Calculated properties

[ωB97X-D3(BJ)] gaseous Pd(NH2)(hfac)⁻, doublet, anion of: amido(hexafluoroacetylacetonato)palladium: net atomic charge of palladium in the Hirshfeld scheme = 0.35 e, net Hirshfeld charge on the amido (NH2) group = -0.52 e, Hirshfeld charge on the hfac ligand = -0.84 e, net Hirshfeld spin population at the Pd site = 0.80, Hirshfeld spin population on the NH2 ligand = 0.14, hfac ligand Hirshfeld spin population = 0.06
[rev-vdW-DF2 + harmonic transition-state theory] inward diffusion of N at the Si-terminated hexagonal MoSi2(10-11) surface, 5.6 N/nm² (4/cell), weakest-bound adatom, surface → subsurface (≤ 2.15 Å deep), most stable site of each, rest on the surface (remark: not checked against measurements; the layer reconstructs the surface, and other reconstructions may be lower; metastable, as a structure with another adatom moved lies lower; a whole plane shifted sideways, so it may depend on the slab's size; a lower route may have been missed; the saddle leads to a state with another adatom moved): log₁₀[k(200 °C)/s⁻¹] = -2.5, log₁₀[k(300 °C)/s⁻¹] = 0.2, log₁₀[k(400 °C)/s⁻¹] = 2.1